We ran DFT-PBEsol on Ni2MnFe (space group C2) (remark: doubtful) and found that its calculated E$_g$ is 0.00 eV. When CaO$_3$(010) (space group Aea2) (9.1 Å film) is calculated with optB88-vdW, the calculated E$_g$ is 2.57 eV.